Nb2VGe6 [#21] by DFT (r2SCAN) -> Bader volume averaged over Nb sites 14.4 Å^3, Bader volume averaged over V sites 11.1 Å^3, Bader volume averaged over Ge sites 16.8 Å^3
DyCo2B2 [#139] by DFT (r2SCAN) -> Bader volume averaged over Dy sites 14.8 Å^3, Bader volume averaged over Co sites 11.1 Å^3, Bader volume averaged over B sites 10.6 Å^3
CaMn3O6 [#14] by r2SCAN+U -> Bader volume averaged over Ca sites 11.4 Å^3, Bader volume averaged over Mn sites 7.6 Å^3, Bader volume averaged over O sites 12.4 Å^3
K2Sn3Cl8 [C2/m] by r2SCAN+rVV10 -> Bader volume averaged over K sites 21.9 Å^3, Bader volume averaged over Sn sites 22.2 Å^3, Bader volume averaged over Cl sites 34.6 Å^3